Computed values

Mn6RuPtN2 [P4/mmm], (001) in-plane biaxial strain of +0.75% / DFT (PBEsol) (remark: doubtful) / density of states N(E) averaged over approximately E_F ± 0.2 eV: 0.841 states/eV per atom / spin polarization ratio near the Fermi energy: 24.09 % / largest local spin magnetic moment μ_spin: 3.084 μB / total energy per atom referenced to zero strain: 0.857 meV atom⁻¹ / direction-averaged in-plane stress σ_ip (positive for tension): 2.430 GPa
CaCuP [P63/mmc], -1.5% biaxial strain in the (0001) plane / DFT (PBEsol) (remark: doubtful) / density of states N(E) averaged over approximately E_F ± 0.2 eV: 0.164 states/eV per atom
WSnTe4 [P3m1] / DFT-LDA / density of states N(E) averaged over approximately E_F ± 0.2 eV: 0.535 states/eV per atom
Fe4PtNi2 [R-3m] / DFT (PBE) / density of states N(E) averaged over approximately E_F ± 0.2 eV: 1.076 states/eV per atom / spin polarization ratio near the Fermi energy: -71.94 % / largest local spin magnetic moment μ_spin: 2.819 μB
Hg2AsI [R3m], -1.6% biaxial strain in the (0001) plane / DFT (PBE) / density of states N(E) averaged over approximately E_F ± 0.2 eV: 0.092 states/eV per atom / total energy per atom referenced to zero strain: 4.446 meV atom⁻¹ / direction-averaged in-plane stress σ_ip (positive for tension): -1.236 GPa
CuFeI4 [Cm], -4.5% (001) biaxial strain, out-of-plane dimension fixed / DFT-LDA / density of states N(E) averaged over approximately E_F ± 0.2 eV: 1.067 states/eV per atom / spin polarization ratio near the Fermi energy: -28.18 % / largest local spin magnetic moment μ_spin: 3.161 μB
WVTe4, nanosheet, constrained to the WMoTe4 lattice / r²SCAN+rVV10 / density of states N(E) averaged over approximately E_F ± 0.2 eV: 0.609 states/eV per atom
alpha-MoSi2 / DFT (PBE) / density of states N(E) averaged over approximately E_F ± 0.2 eV: 0.088 states/eV per atom / total energy with respect to the P6222 structure: -25.83 meV atom⁻¹